Relaxed structures from a DFT study of the reaction SiH2Cl2* → SiHCl2* + H* on Si-terminated PtSi(011) (axes b < a < c) precovered with 4.4 PF3 per nm²

They can include metastable forms and reference structures, such as a clean host or a free molecule. Learned potentials proposed many of the starting structures, and made any amorphous part.

A slab (F21P7Pt48Si48), relaxed in rev-vdW-DF2 with the first 48 atoms held:
124
Lattice="13.2958 0 0 -5.9615 11.8844 0 0 0 27.5" pbc="T T F"
Si 6.135 1.099 6
Si 12.101 1.52 6
Si 1.321 4.07 6
Si 7.286 4.491 6
Si -3.494 7.041 6
Si 2.472 7.462 6
Si 4.988 10.012 6
Si -2.342 10.433 6
Pt 3.877 0.831 6.859
Pt 8.06 2.352 6.859
Pt -0.938 3.802 6.859
Pt 3.245 5.323 6.859
Pt 7.544 6.773 6.859
Pt -1.569 8.294 6.859
Pt 2.729 9.744 6.859
Pt 6.912 11.265 6.859
Pt 10.164 0.376 7.21
Pt 1.167 1.826 7.21
Pt 5.35 3.347 7.21
Pt 9.648 4.797 7.21
Pt 0.535 6.318 7.21
Pt 4.834 7.768 7.21
Pt -4.279 9.289 7.21
Pt 0.019 10.739 7.21
Si 7.906 0.108 8.069
Si 10.422 2.658 8.069
Si 3.091 3.079 8.069
Si 5.607 5.629 8.069
Si -1.723 6.051 8.069
Si 0.793 8.601 8.069
Si 6.758 9.022 8.069
Si -4.021 11.572 8.069
Si 4.608 0.151 9.099
Si 7.124 2.701 9.099
Si -0.206 3.122 9.099
Si 2.31 5.672 9.099
Si 8.275 6.093 9.099
Si -2.505 8.643 9.099
Si 3.461 9.065 9.099
Si 5.977 11.615 9.099
Pt 0.567 0.984 9.958
Pt 4.866 2.433 9.958
Pt 9.049 3.955 9.958
Pt 0.051 5.405 9.958
Pt 4.234 6.926 9.958
Pt 8.533 8.376 9.958
Pt -0.58 9.897 9.958
Pt 3.719 11.347 9.958
Pt 5.795 9.406 10.234
Pt 6.958 0.489 10.272
Pt 11.159 1.949 10.282
Pt 2.154 3.457 10.339
Pt 6.333 4.939 10.279
Pt -2.662 6.421 10.272
Pt 1.53 7.913 10.262
Pt -3.266 10.86 10.258
Si 6.546 7.249 11.046
Si 2.894 1.288 11.069
Si -1.932 4.254 11.101
Si 1.742 10.209 11.067
Si 7.795 10.542 11.077
Si 8.962 1.612 11.175
Si -0.722 7.605 11.229
Si 4.084 4.678 11.263
Si 5.596 1.64 12.231
Si 0.817 4.6 12.246
Si -0.39 1.227 12.271
Si 8.092 4.097 12.264
Si 3.255 7.144 12.302
Si 9.265 7.544 12.269
Si -1.578 10.063 12.309
Si 4.376 10.626 12.287
Pt 5.224 8.397 12.879
Pt 0.37 11.312 12.921
Pt 5.73 3.924 13.027
Pt 10.107 5.35 12.973
Pt 0.92 6.91 12.986
Pt 10.685 0.992 13.15
Pt 1.602 2.432 13.084
Pt 7.336 6.28 13.058
Pt -3.873 9.823 13.054
Pt 3.631 0.406 13.185
Pt -1.13 3.406 13.187
Pt 2.486 9.36 13.152
Pt 6.743 10.771 13.193
Pt 7.905 1.827 13.273
Pt -1.737 7.848 13.568
Pt 3.124 5.013 13.692
Si 1.352 0.125 13.97
Si 3.9 2.684 13.992
Si 9.806 3.161 14.108
Si 7.346 8.527 14.14
Si -0.834 5.581 14.184
Si 5.25 6.321 14.242
Si 0.335 9.167 14.247
Si 2.267 11.467 14.479
P 10.44 0.241 15.51
P -2.44 7.896 15.739
P 2.411 5.326 15.812
F 11.909 0.807 15.965
P 5.023 2.619 16.068
F 5.998 1.417 16.212
F 9.742 6.881 16.177
P 6.196 7.605 16.178
F 4.737 10.73 16.241
P 1.383 0.298 16.303
F 1.861 6.698 16.308
P 0.972 10.401 16.306
F 1.301 4.376 16.388
F -3.059 9.196 16.368
F 9.726 1.105 16.644
F 5.933 3.787 16.554
F -0.542 10.562 16.817
F 2.828 0.085 16.855
F 6.841 6.364 16.938
F -1.38 7.588 16.857
F 4.791 7.77 16.935
F 1.037 1.649 16.997
F 3.483 5.102 16.952
F 1.484 9.133 17.11
F 6.896 8.693 17.151
F -5.357 11.162 17.172
F 4.156 2.415 17.36
F 1.514 11.42 17.445
